First-principles data

Within GLLB-SC, orthorhombic Ga1 In1 N2 (No. 26) is found to have a harmonic mean of the directional hole effective masses of 0.327 m_e.
Within PBE, orthorhombic Ag1 H4 Li1 N2 (No. 43) is found to have a harmonic mean of the directional hole effective masses of 1.541 m_e.
SnBiSbTe4 (R3m) was studied in r2SCAN, where its harmonic mean of the directional hole effective masses equals 0.077 m_e.
monoclinic Al1 In1 O3 (No. 8) was studied in LAK (remark: doubtful), where its harmonic mean of the directional hole effective masses equals 2.696 m_e.
A nanosheet of rhombohedral Hf1 Se6 Zr2 (No. 148) (4 monolayers) was studied in PBE+D3(BJ) (remark: doubtful: the gap is so narrow that the bands may be inverted), where its harmonic mean of the directional hole effective masses equals 0.179 m_e.
Within rev-vdW-DF2, a sheet of CdPSe3 (R-3) (2 layers) is found to have a harmonic mean of the directional hole effective masses of 0.570 m_e.
triclinic Cd6 Hg2 Mg1 Se10 Zn1 (No. 1) was studied in r2SCAN, where its harmonic mean of the directional hole effective masses equals 0.232 m_e and its enthalpy of mixing ΔH$_{mix}$ from the Cm end members Cd$_{3}$HgZnSe$_{5}$ and Cd$_{3}$HgMgSe$_{5}$ equals 0.017 meV/atom.
Within r2SCAN, La2Zr2O7 (Fd-3m) (remark: doubtful) is found to have a harmonic mean of the directional hole effective masses of 0.829 m_e.
tetragonal Au4 Ca1 O8 Sr1 (No. 82) was studied in PBEsol (remark: doubtful), where its harmonic mean of the directional hole effective masses equals 3.554 m_e.
Within PBE+D3(BJ), a nanosheet of monoclinic Sb4 Se3 Te3 (No. 6) (1-layer-thick film) is found to have a harmonic mean of the directional hole effective masses of 0.447 m_e.
Within PBE+D3(BJ), cubic Hg1 In4 S8 Zn1 (No. 216) is found to have a harmonic mean of the directional hole effective masses of 0.942 m_e, a modulus of rigidity (Hill average) of 18.68 GPa, an isotropic Young's modulus in the Voigt–Reuss–Hill (VRH) scheme of 51.59 GPa, a maximum zone-centre phonon frequency ω$_{max}$ of the modelled cell of 375.1 1/cm, an enthalpy of mixing ΔH$_{mix}$ from the Fd$\bar{3}$m end members ZnIn$_{2}$S$_{4}$ and HgIn$_{2}$S$_{4}$ of 7.492 meV/atom and a Voigt-Reuss-Hill Poisson ratio ν$_{VRH}$ of 0.381.
Bi4Se3SI4 (Pm) was studied in PBEsol (remark: doubtful), where its harmonic mean of the directional hole effective masses equals 1.727 m_e.
rhombohedral As1 I1 Mg2 (No. 160) was studied in PBE+D3(BJ) (remark: doubtful), where its harmonic mean of the directional hole effective masses equals 0.296 m_e.
Within PBEsol+D3(BJ), 4H-cadmium(II) iodide is found to have a harmonic mean of the directional hole effective masses of 0.721 m_e.
monoclinic Cl8 Hf1 Zr1 (No. 3) was studied in GLLB-SC (remark: doubtful), where its harmonic mean of the directional hole effective masses equals 2.082 m_e.
Within PBEsol, cubic C4 Si1 Sn3 (No. 215) is found to have a harmonic mean of the directional hole effective masses of 0.496 m_e, a modulus of rigidity (Hill average) of 101.9 GPa, an isotropic Young's modulus in the Voigt–Reuss–Hill (VRH) scheme of 250.5 GPa, a maximum zone-centre phonon frequency ω$_{max}$ of the modelled cell of 691.3 1/cm, an enthalpy of mixing ΔH$_{mix}$ from the F$\bar{4}$3m end members SiC and SnC of 61.16 meV/atom and a Voigt-Reuss-Hill Poisson ratio ν$_{VRH}$ of 0.229.